Calculated properties

formula & symmetry & functional & formation energy [eV atom⁻¹] \\
\hline
CaRu2BGe2 & P4/mmm, tetragonal & SOGGA & -0.47 \\